magnesium rhodium antimonide Mg2Rh3Sb in P-3m1
functional: r2SCAN
principal component of the electric field gradient at the magnesium site: 0.06 ×10²¹ V/m²
electric field gradient asymmetry η at the magnesium nucleus: 0.00
unsigned quadrupole coupling constant (QCC) of Mg: 0.301 MHz
highest zero-field quadrupole resonance frequency of the Mg nuclei: 0.090 MHz
principal component of the electric field gradient at the antimony site: -0.62 ×10²¹ V/m²
electric field gradient asymmetry η at the antimony nucleus: 0.00

Rb4TiO4 in P-1
functional: r2SCAN
effective mass of electrons: 0.56 m_e

Ti3VAl2C2 in P3m1
functional: r2SCAN
CIELAB lightness L*: 73
redness (a*): 0.00
b* (CIELAB color): -1
C* value in CIELAB color space: 1

calcium osmium boride Ca2Os3B5 in C2
functional: r2SCAN
product of resistivity and electron mean free path along the least favourable axis: 37.9 ×10⁻¹⁶ Ω m²

Ta5Mo4Co intermetallic in P4/mmm
functional: r2SCAN
principal component of the electric field gradient at the cobalt site: -3.51 ×10²¹ V/m²
electric field gradient asymmetry η at the cobalt nucleus: 0.00
unsigned quadrupole coupling constant (QCC) of Co: 35.6 MHz
highest zero-field quadrupole resonance frequency of the Co nuclei: 7.63 MHz

RhCuAg intermetallic in P4/nmm
functional: r2SCAN
number of electrons in occupied 4d states per Rh atom: 8.3
rhodium 4d band centre (filled states only, Fermi level at zero): -2.89 eV
number of electrons in occupied 3d states per Cu atom: 9.8
copper 3d band centre (filled states only, Fermi level at zero): -2.53 eV
number of electrons in occupied 4d states per Ag atom: 9.9
silver 4d band centre (filled states only, Fermi level at zero): -4.97 eV

CrNiPt2 intermetallic in P4/mmm
functional: r2SCAN
product of resistivity and electron mean free path along the least favourable axis: 8.74 ×10⁻¹⁶ Ω m²
spin polarization of the current: 23 %

Ca2Rh3Al intermetallic in R-3m
functional: r2SCAN
principal component of the electric field gradient at the aluminum site: -2.76 ×10²¹ V/m²
electric field gradient asymmetry η at the aluminum nucleus: 0.00
unsigned quadrupole coupling constant (QCC) of Al: 9.78 MHz
highest zero-field quadrupole resonance frequency of the Al nuclei: 2.93 MHz

Hf6MoAl intermetallic in I4/mmm
functional: r2SCAN
incompressibility: 122 GPa

MnCoNi2 intermetallic in P4/mmm
functional: r2SCAN
dNN(Co–Ni): 2.51 Å
dNN(Mn–Ni): 2.51 Å

C2H3N3OS in P-1
functional: r²SCAN+rVV10
mh* at 19° from [110]: 11 m_e
mh* at 3° from [1−10]: 16 m_e

ScWMo2 intermetallic in Imm2
functional: r2SCAN
formation energy per atom: 0.12 eV per atom

SmAuIn in P-62m
functional: r2SCAN
elastic constant C11: 143 GPa
elastic constant C12: 49.1 GPa
elastic constant C13: 80.8 GPa
elastic constant C33: 105 GPa
elastic constant C44: 54.8 GPa

VOF2 in P1
functional: r²SCAN+U
mean atomic volume: 12.5 Å³/atom

CaPt6Al12 intermetallic in R-3m
functional: r2SCAN
dNN(Pt–Al): 2.51 Å
dNN(Ca–Al): 3.19 Å

alpha-V3S
functional: r2SCAN
reflectance at 450 nm: 59 %
reflectance at 550 nm: 61 %
reflectance at 633 nm: 63 %
reflectance at 650 nm: 64 %